Simulation summary

Within r2SCAN meta-GGA, the 193Ir Mössbauer spectrum of Ta3V3Ir2 (R32) is found to have a nuclear quadrupole splitting of Ir of 0.07 mm/s, a main component V$_{zz}$ of the EFG tensor at Ir of 0.44 ×10²¹ V/m² and an asymmetry parameter η of the Ir EFG tensor of 0.00. The 193Ir Mössbauer spectrum of Y2NiIr (P21/m) was studied in r2SCAN meta-GGA, where its nuclear quadrupole splitting of Ir equals 2.40 mm/s, its main component V$_{zz}$ of the EFG tensor at Ir equals 15.1 ×10²¹ V/m² and its asymmetry parameter η of the Ir EFG tensor equals 0.47. Within r2SCAN meta-GGA, the 193Ir Mössbauer spectrum of Li4TiIrO6 (C2) is found to have a nuclear quadrupole splitting of Ir of -3.78 mm/s, a main component V$_{zz}$ of the EFG tensor at Ir of -24.4 ×10²¹ V/m² and an asymmetry parameter η of the Ir EFG tensor of 0.18. Within r2SCAN meta-GGA, recoil-free γ-ray resonance absorption by gold-197 in CsAu(SO$_4$)$_2$ (P2$_1$/c) is found to have a nuclear quadrupole splitting of Au of 0.27 mm/s, a main component V$_{zz}$ of the EFG tensor at Au of 2.32 ×10²¹ V/m² and an asymmetry parameter η of the Au EFG tensor of 0.71.